{"compound": "LaAuTl2", "space_group": "I4/mmm", "method": "PBEsol with the coupling to phonons", "electronic heat capacity coefficient γel [mJ/(mol K²)]": 10.67}
{"compound": "N2 V3", "space_group": "R3̄c", "method": "PBEsol with the coupling to phonons", "electronic heat capacity coefficient γel [mJ/(mol K²)]": 14.58}